| Formula | Case | Theory | Remark | Result |
|---|---|---|---|---|
| product state of O-H* + Ru(dmpd)2 → O-Ru(dmpd)* + Hdmpd on amorphous HfO₂ with 6.7 OH per nm² | reaction Ru(dmpd)* + H2 → RuH(dmpd)* + H* (with that H on an atom that held the fragment), in-plane cell area 1.19 nm², pressure of the gas 10 Pa | transition-state theory on HSE06-D3(BJ)//r²SCAN+rVV10 | not checked against measurements; one patch of a glass that a learned potential made; the precursor's own reaction is doubtful | decadic logarithm of the rate coefficient in s⁻¹ for reaction out of the adsorbed state at 250 °C 5.2 |
| low-cristobalite SiO₂(101) carrying 4.9 surface-bound OCH₃ species per nm² | reaction OMe* + RuO4 → RuO4(OMe)* (bound by one of its O in the place of that OMe), simulation cell cross-section 1.63 nm² | ωB97M-V//r²SCAN+rVV10 | r2SCAN+rVV10 missed its lab check on barriers | activation energy from the adsorbed state 1.53 eV; transition-state energy referenced to the reactants at infinite separation 1.05 eV |
| bare Ru(0001) | reaction Hf(MeCp)2Me2 → C14H19Hf* + H* (by C-H scission; Hf(MeCp)2Me2 = dimethylbis(methylcyclopentadienyl)hafnium) at a full inhibitor layer of butanethiol (bound by BuSH → C4H9S* + ½ H2; 5.7 per nm²), 1.57 nm² cell, gas at 10 Pa | transition-state theory on optB88-vdW//r²SCAN+rVV10 | not checked against measurements; from a constrained structure, not a true saddle; the final products' energy is unknown; with estimated vibrations | log10 of the net rate per site in s⁻¹ at 150 °C, for this reaction in the absence of competing ones -62.6; log10 of the net rate per site in s⁻¹ at 250 °C, for this reaction in the absence of competing ones -51.3; log10 of the net rate per site in s⁻¹ at 350 °C, for this reaction in the absence of competing ones -43.6 |
| bare TiN(100) surface | reaction [C2H6N]* + RuCpEt(CO)2 → [C2H6N]Ru(C5H5)Et(CO)* + CO (RuCpEt(CO)2 = dicarbonyl(cyclopentadienyl)(ethyl)ruthenium) at a full inhibitor layer of bis(dimethylamino)dimethylsilane (bound by SiMe2(NMe2)2 → SiC4H12N* + C2H6N*; 1.1 per nm²), simulation cell cross-section 1.78 nm² | r²SCAN+rVV10 | not checked against measurements; an unconfirmed saddle; its electronic state is in doubt | transition-state energy referenced to the reactants at infinite separation 1.67 eV; activation energy from the adsorbed state 2.50 eV |
| bare W(110) | reaction MoO2(acac)2 → MoO(acac)2* + O* (MoO2(acac)2 = bis(acetylacetonato)dioxomolybdenum) at a full inhibitor layer of acetylacetone (enol) (bound by Hacac → C5H7O2* + ½ H2; 2.7 per nm²), 1.48 nm² cell, gas at 10 Pa | transition-state theory on rev-vdW-DF2//r²SCAN+rVV10 | not checked against measurements; from a constrained structure, not a true saddle; other bonds change too; the inhibitors move aside, over an unknown barrier; the product can fall back, so it assumes a further step that takes 1 s; the top may be a constrained point on the way into the layer; with estimated vibrations | log10 of the net rate per site in s⁻¹ at 150 °C, for this reaction in the absence of competing ones -8.9; log10 of the net rate per site in s⁻¹ at 250 °C, for this reaction in the absence of competing ones -11.0; log10 of the net rate per site in s⁻¹ at 350 °C, for this reaction in the absence of competing ones -12.3 |
| clean Cu(110) | reaction Ru(tmm)(CO)3 → Ru(CO)3* + tmm* (Ru(tmm)(CO)3 = tricarbonyl(trimethylenemethane)ruthenium) at a full inhibitor layer of (dimethylamino)trimethylsilane (bound by SiMe3(NMe2) → SiC5H14N* + ½ H2; 1.9 per nm²), in-plane cell area 1.08 nm², pressure of the gas 10 Pa | transition-state theory on r²SCAN+rVV10 | not checked against measurements; a surface atom is drawn up, over an unknown barrier; from a constrained structure, not a true saddle; the inhibitors move aside, over an unknown barrier; the top may be a constrained point on the way into the layer; the top may be too high; with estimated vibrations | base-10 logarithm of the Arrhenius A factor for reaction from the adsorbed precursor state in s⁻¹ at 250 °C 12.9 |